Q: What does DFT-PBEsol give for the neutral Pt self-interstitial in Pt5GaP [P4/mmm, tetragonal] (28-atom simulation cell, with respect to the elemental phases)?
A: The formation energy is 3.06 eV.

Task: estimate the optPBE-vdW result for a neutral Mo antisite on the Se site (site 3 of 6) in TaWMoSe6 [Cm, monoclinic] (27-atom simulation cell).
Answer: density of states within about 0.4 eV of the Fermi level 0.325 states/eV per atom

Q: What does optB88-vdW give for Hf-site Zr in HfTiAsP [P-6m2, hexagonal] (1 of 8 replaced)?
A: The density of states within about 0.4 eV of the Fermi level is 0.359 states/eV per atom.

Task: estimate the DFT (r2SCAN) result for Ru-site Ag in Ti6RuCo3Cu2 [P4mm, tetragonal] (1 of 4 replaced) (remark: doubtful).
Answer: density of states within about 0.4 eV of the Fermi level 0.765 states/eV per atom, spin polarisation near the Fermi level 21.76 % and largest spin moment on one atom 1.512 μB